First-principles data

| Formula | System | Functional | Remark | C 1s core-level binding energy (CLBE, from the surface's pre-adsorption vacuum level, aligned to one measured peak) [eV] |
|---|---|---|---|---|
| bare β-Si3N4(0001) | C atom (bonded to 3 H and Si; one of 3 alike) of intact adsorbed SiMe4, coverage 0.67 per nm² | r²SCAN ΔSCF on r²SCAN+rVV10 geometries | its lab check passed, but had no case like this; the surface is metastable, as it has a lower form; at best metastable, as a reacted form is lower | 290.19 |